Q: What does PET-OMAD-S (machine-learned potential) give for B1 Hf5 N4 (I4/m)?
A: The lowest ω<sub>opt</sub>(Γ) (< 0 if imaginary) is 128.0 cm^-1.

Q: What does r²SCAN give for Lu1 O4 W1 (P2/c)?
A: The lowest ω<sub>opt</sub>(Γ) (< 0 if imaginary) is 82.09 cm^-1.

Q: What does r²SCAN give for Ta3W2Co (P4/mmm)?
A: The lowest ω<sub>opt</sub>(Γ) (< 0 if imaginary) is 68.12 cm^-1.

Task: estimate the r²SCAN result for Sr3PBr3 (Pm-3m).
Answer: lowest ω<sub>opt</sub>(Γ) (< 0 if imaginary) 34.54 cm^-1, κ<sub>l</sub>,avg (300 K) 1.498 W/mK and average κ<sub>L</sub> at 300 K (isotopically pure) 1.503 W/mK

Q: What does r²SCAN give for Ge1 Li2 Se4 Th1 (P2/m)?
A: The lowest ω<sub>opt</sub>(Γ) (< 0 if imaginary) is -78.47 cm^-1, the direction-averaged optical dielectric constant is 7.999 and the static refractive index n(0) averaged over directions is 2.828.

Task: estimate the PET-OMAD-S (machine-learned potential) result for Li1 Rh1 Se2 (R-3m).
Answer: lowest ω<sub>opt</sub>(Γ) (< 0 if imaginary) 152.0 cm^-1

Q: What does r²SCAN give for Mo1 Ta5 (P4/mmm)?
A: The lowest ω<sub>opt</sub>(Γ) (< 0 if imaginary) is 42.60 cm^-1.

Task: estimate the PET-OMat-S (machine-learned potential) result for ordered Sc<sub>0.5</sub>In<sub>0.5</sub>N (P4mm).
Answer: lowest ω<sub>opt</sub>(Γ) (< 0 if imaginary) 81.99 cm^-1